First-principles data

Compound; Symmetry; Case; Method; Remark; Result
Rh2Pt7 intermetallic; Fmmm; -; HSE06 hybrid DFT; -; volume 14.8 Å³ per atom
Fe14AlSn intermetallic; Cmmm; -2% biaxial strain parallel to (010); HSE06 hybrid DFT; -; net moment 2.36 μB per atom
TiOsFeAl; F-43m; -; DFT-LDA; -; orbital moment of the most magnetic element 0.055 μB
Mn5Ni intermetallic; P-62m; -; optB88-vdW; -; energy of formation -0.04 eV per atom
Hf4V5; I4/mmm; -; r2SCAN meta-GGA; -; net moment 1.00 μB per atom
MgCuGaTe3; Cm; -; DFT (PBEsol); -; lowest optical phonon at the zone centre (negative if imaginary) 42.51 cm⁻¹
C12H12Br2Cl2CuN2; P-1; -; MVS; -; net moment 0.03 μB per atom
Fe13CoIr2 intermetallic; P4/mmm; -; rev-vdW-DF2; -; net moment 2.17 μB per atom
Ba2AuO2I; R-3m; -; MACE-MPA-0 (machine-learned potential); -; bulk modulus 39 GPa
BeCd3TeS3; Amm2; -; r2SCAN meta-GGA; doubtful: two programs disagree under PBEsol; volume 24.6 Å³ per atom
SrNbF6 (strontium niobium fluoride); Fm-3m; -3.6% uniaxial strain parallel to [110]; SCAN+rVV10; -; volume 20.8 Å³ per atom
HfZrB (hafnium zirconium boride); P2_1/m; P21/m ordering, 64% unlike pairs; PET-OMAD-S (machine-learned potential); -; bulk modulus 121 GPa
ErPdAs (erbium palladium arsenide); F-43m; -; MS-B86bl; -; net moment 0.97 μB per atom
TiMoSe2Te2; P3m1; +2.4% biaxial strain parallel to (0001); DFT-LDA; doubtful: the average over energy may be far from the value at the Fermi level itself, and can even change the other way; density of states within about 0.2 eV of the Fermi level 0.369 states/eV per atom
CoRh4 intermetallic; I4/m; -; HSE06 hybrid DFT; -; volume 13.5 Å³ per atom
K2Cd intermetallic; P6/mmm; -; DFT-LDA; -; volume 37.7 Å³ per atom